{"formula": "MnP-type PtGe", "sg": "Pnma", "xc": "r²SCAN", "directionally averaged linear thermal expansion coefficient αL at 1000 K [ppm/K]": 12.4}